Compound & Case & Method & Remark & Energy of the lowest VBM-derived level in the doped crystal relative to the undoped VBM [eV] & Spectral weight carried by the lowest component of the split valence band maximum [%] & Doping-induced shift of the second-lowest sublevel of the split valence band edge [eV] & Spectral weight in the next-to-lowest level arising from valence band edge splitting [%] \\
\hline
SiGe (space group F-43m) doped with Mg to 1.5×10²¹ cm⁻³ (6.25% substitution of Ge) & ordered alloy, neutral dopants in a periodic supercell, undoped r2SCAN lattice parameters, without SOC & LAK on r²SCAN geometries & not checked against measurements & -0.719 & 24 & 0.455 & 72 \\